Calculations on amorphous Si0.6Ge0.4O2 on top of gallium nitride with r2SCAN with hybrid band edges (remark: a learned potential made the glass) yield a hole barrier of 2.886 eV.
Calculations on epitaxial hafnium oxide on top of silicon (001), with 2 added O atoms with r2SCAN with HSE06 band edges (remark: this method failed its lab check) yield a hole barrier of 3.66 eV and a photoemission threshold of 1.83 eV.
With r2SCAN with HSE06 band edges, we obtain for amorphous alumina with a crystalline Mo3HfN4 metal gate, with 2 O/nm² at the interface (remark: a learned potential made the glass; doubtful) a hole barrier of 3.891 eV.
With r2SCAN with HSE06 band edges, we obtain for amorphous hafnium silicate with a crystalline W3TiN4 metal gate (remark: a learned potential made the glass; doubtful) a hole barrier of 3.84 eV.
With r2SCAN with HSE06 band edges, we obtain for amorphous alumina with a crystalline AlMg metal gate (remark: a learned potential made the glass; doubtful) a hole barrier of 5.11 eV.
With r2SCAN with HSE06 band edges, we obtain for crystalline NbC on amorphous ZrO2 (remark: a learned potential made the glass; doubtful) a hole barrier of 3.679 eV.
Calculations on largely disordered BeW on amorphous ZrO2 with 2 O/nm² between them with r2SCAN with HSE06 band edges (remark: a learned potential made the glass; doubtful) yield a hole barrier of 3.89 eV.
Calculations on crystalline Mo3HfN4 on amorphous HfO2 with 7 O/nm² between them with r2SCAN with HSE06 band edges (remark: a learned potential made the glass; doubtful) yield a hole barrier of 2.576 eV.